Within harmonic transition-state theory on r²SCAN+rVV10//rev-vdW-DF2, the elementary step CH3OH* ⟶ CH2OH* + H* on a Ru(0001) surface precovered with 4-isopropyltoluene at 0.6 nm⁻² (1.59 nm² cell, cymene: p-cymene) (remark: the same calculation in rev-vdW-DF2 missed its lab check on clean surfaces' barriers) is found to have a lg(k_fwd/s⁻¹) at 200 °C of 6.5, a lg(k_fwd/s⁻¹) at 300 °C of 7.5, a lg(k_fwd/s⁻¹) at 400 °C of 8.2 and a log10 kb (s⁻¹ per site, unit coverages) at 300 °C of 4.4.
the reaction Al(CH3CH(CH2)CH3)* → Al* + CH3CH(CH2)CH3* on Al-terminated D023-ZrAl3(110) was studied in harmonic transition-state theory on r²SCAN+rVV10//rev-vdW-DF2 (remark: the same calculation in rev-vdW-DF2 missed its lab check on barriers), where its lg(k_fwd/s⁻¹) at 200 °C equals 3.9, its lg(k_fwd/s⁻¹) at 300 °C equals 5.4, its lg(k_fwd/s⁻¹) at 400 °C equals 6.5 and its log10 kb (s⁻¹ per site, unit coverages) at 300 °C equals 5.8.